r2SCAN+rVV10 run on C6H15N3O7 in C2/c, No. 15 finished: calculated band gap = 4.14 eV
HSE06 run on LiRaVF6 in C2, No. 5 finished: calculated band gap = 3.74 eV
GW (G0W0 from r2SCAN) run on Mg5TeSe4 in I-4m2 finished: calculated band gap = 3.72 eV
HSE06 run on CsSmS2 in R-3m, No. 166 (remark: 4f levels left out) finished: calculated band gap = 2.99 eV
r2SCAN+rVV10 run on C8H13Cl2N5O4Zn in P-1 finished: calculated band gap = 3.53 eV
HSE06 run on Sc6TeSe5 in C2/m, No. 12 finished: calculated band gap = 0.00 eV
HSE06 run on YbOSe in P4/nmm finished: calculated band gap = 0.00 eV
r2SCAN run on BaIrB in Cmce finished: calculated band gap = 0.00 eV
HSE06 run on MgHfPd2Bi2 in I-42d finished: calculated band gap = 0.00 eV
r2SCAN run on CaNi2In9 in P6/mmm finished: calculated band gap = 0.00 eV
HSE06 run on InRhPuO6 in P-31c finished: calculated band gap = 1.80 eV
HSE06 run on ZnRhSnS4 in Imma, No. 74 finished: calculated band gap = 0.00 eV
HSE06 run on AgHgCl4 in P2_1/c, No. 14 finished: calculated band gap = 1.30 eV
HSE06 run on Na2HAt in P4/nmm, No. 129 finished: calculated band gap = 3.97 eV
HSE06 run on Sm6TcO12 in R-3, No. 148 (remark: 4f levels left out) finished: calculated band gap = 1.62 eV
r2SCAN+rVV10 run on Li3LuI6 in C2 finished: calculated band gap = 3.73 eV
HSE06 run on Al2TeS4 in I4/m, No. 87 finished: calculated band gap = 2.58 eV
HSE06 run on Ni2Al2Se5 in P-3m1 finished: calculated band gap = 1.75 eV
r2SCAN run on PtCuAu in Cmcm, No. 63 finished: calculated band gap = 0.00 eV
HSE06 run on EuMgH4 in Cmc2_1, No. 36 finished: calculated band gap = 1.55 eV
HSE06 run on aluminum tetraoxycarbide in Cmc2_1, No. 36 finished: calculated band gap = 5.18 eV
r2SCAN run on Li4GdTcO6 in C2, No. 5 finished: calculated band gap = 0.54 eV
r2SCAN run on Tl2ZrSi3O9 in P6_3/m, No. 176 finished: calculated band gap = 3.78 eV
HSE06 run on CuPtAsO6 in P-31c, No. 163 finished: calculated band gap = 0.00 eV